Calculated properties

r2SCAN run on amorphous InGaZnO4 (cooled at 3 K/ps), Ga atom (bonded to 4 O; 3.81 Å from the defect) at an O vacancy (charge 0; the missing O was bonded to 1 In and 2 Ga; nearest metals Ga at 1.5 Å, Ga at 1.7 Å, In at 2.4 Å, In at 3.2 Å and Ga at 3.6 Å) (remark: not checked against measurements; a learned potential made the glass; with the core hole its sign may differ) finished: Ga 1s XPS binding energy shift (initial-state approximation) referenced to the mean of all Ga sites in the defect-free film = 0.28 eV, initial-state Ga 1s core-level binding energy shift relative to the same atom in the defect-free structure = -0.01 eV